DFT results

C₁₆Co₂F₂₄Se₈ in P1̄, no. 2
functional: rVV10
remark: doubtful: the gap is so narrow that the bands may be crossed or inverted
theoretical band-gap energy: 0.12 eV

Rb₃Nb₂S₁₁ in C2/c, no. 15, with the lattice vectors of K₃Nb₂S₁₁
functional: PBEsol
mean nearest-neighbour (NN) spacing: 2.340 Å
average Rb-site bond length (first coordination sphere): 3.491 Å

Ni5CuSb2 in R-3m, R-3m order with 50% unlike pairs
functional: MACE-MPA-0 (machine-learned potential)
V/N: 13.8 Å³ per atom

ZrNi2Sb2 in I4/mmm
functional: WC
electronic DOS in a window of about ±0.2 eV centered on the Fermi energy: 0.601 states/eV per atom

Mn₃Ir₄Ga in Pmmm, no. 47, biaxially strained by -0.8% in the (001) plane
functional: PBEsol
remark: doubtful
electronic DOS in a window of about ±0.2 eV centered on the Fermi energy: 0.591 states/eV per atom
spin polarization P close to the Fermi level: 1.38 %
maximum atom-resolved spin moment: 2.860 μ_B
strain energy per atom: 2.348 meV atom⁻¹
mean in-plane stress σ_∥ (positive = tensile): -3.590 GPa

C23H6F10O2S2 in P-1, at 2 GPa
functional: HISS
theoretical band-gap energy: 1.82 eV

2H delafossite AgAlO₂, [112̄0]–[11̄00] shear strain: +3.6%
functional: HSE06
mean nearest-neighbour (NN) spacing: 1.948 Å
shortest Al–neighbor distance in the first coordination shell: 1.897 Å
first-shell Al bond distance (max.): 1.947 Å

MoNi₅Al₄ in P4/mmm, no. 123, +1.5% equibiaxial strain in (001), other strain components zero
functional: HSE06
theoretical band-gap energy: 0.00 eV